Simulation summary

| Crystal | Space group | Functional | Remark | Result |
|---|---|---|---|---|
| MnSiB | Pmn21 | DFT-PBE | - | largest atomic magnetic moment 0.54 Bohr magnetons; μ_0M 0.00 T; absolute DOS spin polarization at E_F 0.0 %; E(lowest non-FM order) − E(FM) -14 meV per magnetic atom |
| rhombohedral Mn2TiRuO6 | R3, No. 146 | r2SCAN+U | - | largest atomic magnetic moment 4.04 Bohr magnetons; μ_0M 0.86 T; E(lowest non-FM order) − E(FM) 24 meV per magnetic atom |
| monoclinic TcP2O7 | C2/c, No. 15 | DFT (r2SCAN) | - | largest atomic magnetic moment 1.70 Bohr magnetons; μ_0M 0.00 T; E(lowest non-FM order) − E(FM) -27 meV per magnetic atom |
| orthorhombic Ca3FeO5 | Immm, No. 71 | r2SCAN+U | the magnetic order is undecided | largest atomic magnetic moment 3.38 Bohr magnetons; μ_0M 0.41 T; absolute DOS spin polarization at E_F 100 %; E(lowest non-FM order) − E(FM) 3 meV per magnetic atom |
| tetragonal Fe2F7 | I4/mmm, No. 139 | r2SCAN+U | - | largest atomic magnetic moment 3.59 Bohr magnetons; μ_0M 0.00 T; E(lowest non-FM order) − E(FM) -20.9 meV per magnetic atom |
| monoclinic Na2CuBr4 | C2/m, No. 12 | DFT (r2SCAN) | - | largest atomic magnetic moment 0.51 Bohr magnetons; μ_0M 0.00 T; E(lowest non-FM order) − E(FM) -2 meV per magnetic atom |
| tetragonal Sr2Mn4SbP3 | P4mm, No. 99 | r2SCAN+rVV10 | - | largest atomic magnetic moment 3.70 Bohr magnetons; μ_0M 0.00 T; E(lowest non-FM order) − E(FM) -409 meV per magnetic atom |
| orthorhombic LaCrOTe2 | Pnma, No. 62 | DFT (r2SCAN) | - | largest atomic magnetic moment 2.63 Bohr magnetons; μ_0M 0.00 T; E(lowest non-FM order) − E(FM) -7 meV per magnetic atom |
| monoclinic FeBrF | P21/c, No. 14 | r2SCAN+rVV10 | - | largest atomic magnetic moment 3.38 Bohr magnetons; μ_0M 0.00 T; E(lowest non-FM order) − E(FM) -1 meV per magnetic atom |
| UZr2 | P-6m2 | DFT (r2SCAN) | - | largest atomic magnetic moment 2.16 Bohr magnetons; μ_0M 0.39 T; absolute DOS spin polarization at E_F 55 %; E(lowest non-FM order) − E(FM) 10 meV per magnetic atom |
| tetragonal GdHg2F8 | I-42m, No. 121 | DFT (r2SCAN) | - | largest atomic magnetic moment 6.82 Bohr magnetons; μ_0M 0.42 T; absolute DOS spin polarization at E_F 100 %; E(lowest non-FM order) − E(FM) 16 meV per magnetic atom |
| tetragonal CsMn2Be2As3 | P4mm, No. 99 | DFT (r2SCAN) | - | largest atomic magnetic moment 3.85 Bohr magnetons; μ_0M 0.00 T; E(lowest non-FM order) − E(FM) -441 meV per magnetic atom |